| Compound | Space group | System | Method | Remark | Result |
|---|---|---|---|---|---|
| OH-terminated amorphous HfO2 (6.7 OH nm⁻²) | - | surface Hf atom (bonded to 6 O, and to N of the adsorbate; 3.3 Å below the adsorbate-free surface's top heavy atom) beside intact adsorbed N2H4, coverage 0.84 per nm² | r²SCAN+rVV10 | one small patch, and a learned potential made the glass | shortest bond length Hf-O 2.00 Å; longest bond length Hf-O 2.27 Å; bond length Hf-N (to the adsorbate) 2.48 Å |
| the gas-phase dissociative ionization e⁻ + YCl3 → YCl2 + Cl⁺ + 2 e⁻ | - | - | r²SCAN-D4//ωB97X-D3(BJ) | not checked against measurements | thermochemical threshold energy at 0 K 18.35 eV |
| gas-phase dissociative ionization e⁻ + Se(SiMe3) → Se⁺ + SiMe3 + 2 e⁻ | - | - | ωB97M-V//ωB97X-D3(BJ) | not checked against measurements | thermochemical threshold energy at 0 K 13.22 eV |
| Bi-doped GaAs (F-43m, 3.4×10²⁰ cm⁻³, 1.56% of As sites substituted) | - | periodic array of neutral dopants, at the undoped r2SCAN lattice, no spin-orbit coupling | LAK on r²SCAN geometries | not checked against measurements | number of free carriers per dopant in the host's bands 0.00 |
| P at the coincidence interface of Mo(110) with TiN(001) | - | one solute atom per 0.84 nm², matched at 12:10 surface cells, rotated by 26.2°, TiN strained by -1.9% and -4.1% | RPBE | the same calculation in r2SCAN missed its lab check; an idealized interface, with no sites tried inside the TiN; the fracture surfaces are metastable | Rice-Wang change in the work of separation per solute atom (negative if embrittling) (solute on the Mo fracture surface) -0.65 eV |
| the reaction cyclo[CH(O)CHCH2CHCHCH]* + O* → cyclo[CH(O)CHCHCHCHCH]* + OH* on Ir(111) | - | - | RPBE//rev-vdW-DF2 | - | activation barrier from the separately adsorbed reactants 1.62 eV |
| AlTi2C | P6_3/mmc | vacancy-mediated Ag diffusion, on Al's site, paired with a vacancy of Al | optB86b-vdW on r²SCAN geometries | not checked against measurements | solute-vacancy binding energy (positive if they attract) 0.13 eV |
| one Li adatom on free-standing monolayer 1H-MoS2 with a 21.8° pentagon-heptagon tilt boundary containing S-S bonds | - | at the transition state for passing through | r²SCAN+rVV10 | the spin state depends on the k-mesh | Hirshfeld moment of Li 0.00 μB; net spin moment 3 μB |
| antipolar orthorhombic ZrO2 (Pbca) with 12.5% of the cations replaced by Al and 6.25% of the anions by F | - | stress-free, one quasi-random Zr28Al4O60F4 cell | r²SCAN+rVV10 | - | effective coordination number of F 1.9; mean bond length of F 2.113 Å |
| a shorted capacitor of polar (Pca21) HfO2 (111) between Si-ended CoSi2(111) electrodes | - | 6 cation planes thick, fluorite-type CoSi2 strained to fit the film, abrupt single-domain model, polarization counted from cubic fluorite | r²SCAN+rVV10 | this method missed its lab check; the electrode is strained by up to 5.3%; includes any change in the interface's bonding | change in the electron barrier on polarization switching (pointing away from the electrode minus toward it) -0.29 eV; change in the electron barrier on polarization switching (pointing away from the electrode minus toward it, scaled to a thick film) -0.26 eV; effective screening length -0.036 Å |
| t-HfO2:Ca (P42/nmc) with 3.12% Ca on the cation sublattice and 1.56% charge-compensating V_O on the O sublattice | - | clamped to the polar phase's (111) plane at -1% biaxial strain, in its own lowest orientation, one quasi-random Hf31CaO63 cell | r²SCAN+rVV10 | the tetragonal cell is distorted, and is tetragonal only on average | mean Born effective charge of Ca 2.55 e; mean Born effective charge of Hf 5.21 e; mean Born effective charge of O -2.60 e |
| 4H-silicon carbide | P6_3mc | Co substituting for C, 4H polytype, quasi-cubic (k) C site, charge -1, Co relaxed off the site, like an interstitial beside a vacancy | r²SCAN + T-matrix | not checked against measurements; the defect's scattering is probably a little low; a weak resonance can come from the cell's size | resonant phonon-scattering frequency 5.2 THz |